Calculations on CrFe₄Co₁₀Ge₅ (R3̄m) with DFT-r2SCAN yield a nearest neighbours (Fe–Co) of 2.42 Å, a nearest neighbours (Co–Ge) of 2.43 Å and a nearest neighbours (Cr–Co) of 2.48 Å. With r2SCAN+rVV10, we obtain for Sb₃As₂ (R3̄m) a nearest neighbours (Sb–As) of 2.89 Å. Calculations on GdSeCl (Pmmn) with r2SCAN+rVV10 yield a nearest neighbours (Gd–Cl) of 2.69 Å and a nearest neighbours (Gd–Se) of 2.85 Å. Calculations on BeSnN₂ (I4̄2d) with DFT-r2SCAN yield a nearest neighbours (Be–N) of 1.80 Å and a nearest neighbours (Sn–N) of 2.07 Å. Calculations on Cs₃US₄ (P2/c) with r2SCAN+rVV10 yield a nearest neighbours (U–S) of 2.56 Å and a nearest neighbours (Cs–S) of 3.29 Å. Calculations on NiVSe₃ (Ama2) with r2SCAN+rVV10 yield a nearest neighbours (Ni–Se) of 2.26 Å and a nearest neighbours (V–Se) of 2.41 Å. With DFT-r2SCAN, we obtain for La₂CuAg₃ (Fmmm) a nearest neighbours (Cu–Ag) of 2.62 Å and a nearest neighbours (La–Ag) of 3.26 Å. With r2SCAN+rVV10, we obtain for LiBr₃ (R3̄m) a nearest neighbours (Br–Br) of 2.55 Å and a nearest neighbours (Li–Br) of 2.70 Å. Calculations on Sc₂Pd₄GaSi (Amm2) with DFT-r2SCAN yield a nearest neighbours (Pd–Si) of 2.46 Å, a nearest neighbours (Pd–Ga) of 2.54 Å, a nearest neighbours (Sc–Ga) of 2.85 Å and a nearest neighbours (Sc–Si) of 2.85 Å. With DFT-r2SCAN, we obtain for Pd₅HgS (P4/mmm) a nearest neighbours (Pd–S) of 2.45 Å and a nearest neighbours (Pd–Hg) of 2.81 Å. With DFT-r2SCAN, we obtain for Mg₄Au₂Ga (R3̄m) a nearest neighbours (Mg–Au) of 2.72 Å and a nearest neighbours (Mg–Ga) of 2.84 Å. With r2SCAN+rVV10, we obtain for Cs₆Au₂HCl₃ (C2/m) a nearest neighbours (Cs–H) of 3.33 Å, a nearest neighbours (Cs–Cl) of 3.40 Å and a nearest neighbours (Cs–Au) of 3.53 Å. Calculations on Zr₂FeCo₃ (R3̄m) with DFT-r2SCAN yield a nearest neighbours (Fe–Co) of 2.45 Å and a nearest neighbours (Zr–Co) of 2.85 Å. With r2SCAN+rVV10, we obtain for SbS₂₄I₃ (R3m) a nearest neighbours (S–S) of 2.05 Å and a nearest neighbours (Sb–I) of 2.78 Å. Calculations on Sr₂Zn₃Al₅ (P4̄m2) with DFT-r2SCAN yield a nearest neighbours (Zn–Al) of 2.58 Å, a nearest neighbours (Zn–Zn) of 2.60 Å, a nearest neighbours (Al–Al) of 2.69 Å and a nearest neighbours (Sr–Al) of 3.31 Å. Calculations on Ag₂Au₂Ge (C2/m) with DFT-r2SCAN yield a nearest neighbours (Au–Ge) of 2.65 Å, a nearest neighbours (Ag–Ge) of 2.79 Å and a nearest neighbours (Ag–Au) of 2.83 Å. With r2SCAN+U, we obtain for Mn₂Ti₂O₇ (C2/m) a nearest neighbours (Ti–O) of 1.78 Å and a nearest neighbours (Mn–O) of 1.94 Å. Calculations on ordered RbGa₀.₅Al₀.₅Te₂ (Fddd) with r2SCAN+rVV10 yield a nearest neighbours (Al–Te) of 2.62 Å, a nearest neighbours (Ga–Te) of 2.63 Å and a nearest neighbours (Rb–Te) of 3.86 Å. With r2SCAN+rVV10, we obtain for C₁₀H₁₂S₃ (C2/m) a nearest neighbours (C–H) of 1.09 Å, a nearest neighbours (C–C) of 1.38 Å and a nearest neighbours (C–S) of 1.70 Å. With DFT-r2SCAN, we obtain for Sc₃RuIr₂ (P3̄m1) a nearest neighbours (Sc–Ir) of 2.75 Å and a nearest neighbours (Sc–Ru) of 2.75 Å. With DFT-r2SCAN, we obtain for ordered BaIn₀.₅Ga₁.₅ (Cm) a nearest neighbours (Ga–Ga) of 2.73 Å, a nearest neighbours (In–Ga) of 2.92 Å, a nearest neighbours (Ba–Ga) of 3.34 Å and a nearest neighbours (Ba–In) of 3.37 Å. With r2SCAN+rVV10, we obtain for CsNa₂CrS₄ (I4̄2m) a nearest neighbours (Cr–S) of 2.12 Å, a nearest neighbours (Na–S) of 2.79 Å and a nearest neighbours (Cs–S) of 3.50 Å. Calculations on Mg4Sn (Imma) with DFT-r2SCAN yield a nearest neighbours (Mg–Mg) of 2.92 Å and a nearest neighbours (Mg–Sn) of 3.08 Å. With DFT-r2SCAN, we obtain for K₅Tl(CO₃)Se₃ (P1̄) a nearest neighbours (C–O) of 1.29 Å, a nearest neighbours (Tl–Se) of 2.61 Å and a nearest neighbours (K–O) of 2.70 Å.